{"compound": "amorphous indium gallium zinc oxide with an atomic ratio of In:Ga:Zn = 1:1:2", "system": "12 O atoms (those within 4 Å of the defect) at an O vacancy (charge +2; the missing O was bonded to 4 In; nearest metals In at 2.3 Å, In at 2.4 Å, In at 2.4 Å, Zn at 2.8 Å and In at 3.3 Å)", "method": "r²SCAN", "remark": "not checked against measurements; a learned potential made the glass; includes a lasting rearrangement of the glass; without the cell's charged background, about 0.2 eV higher per unit of positive charge", "mean initial-state ΔEB(O 1s) relative to the same atoms with no defect [eV]": 0.09}
{"compound": "amorphous Ga-Zn mixed oxide with a molar Ga-to-Zn ratio of 1:5", "system": "12 O atoms (those within 4 Å of the defect) at interstitial H (charge -1; as H on metal; nearest metals Zn at 1.7 Å, Zn at 1.8 Å, Zn at 2.9 Å, Zn at 3.0 Å and Ga at 3.1 Å)", "method": "r²SCAN", "remark": "not checked against measurements; a learned potential made the glass; usually not the lowest form at this charge; without the cell's charged background, about 0.2 eV higher per unit of positive charge", "mean initial-state ΔEB(O 1s) relative to the same atoms with no defect [eV]": 0.07}